Simulation summary

Within HSEsol, rhombohedral NdOF (R-3m) is found to have a computed E_gap of 4.82 eV.
Within DFT-LDA, the (11-20) surface of RuCo3 (P-6m2) (7.7 Å film) is found to have a computed E_gap of 0.00 eV.